{"formula": "clean Ru(0001)", "case": "tetrakis(dimethylamido)titanium adsorbed on a full inhibitor layer of butanethiol (bound by BuSH → C4H9S* + ½ H2; 5.7 per nm²), 10 Pa gas pressure, 1.57 nm² cell", "xc": "transition-state theory on r2SCAN+rVV10", "remark": "not checked against measurements; with estimated vibrations", "log10 of the equilibrium fractional coverage by the intact molecule, ignoring reactions (250 °C)": -9.8}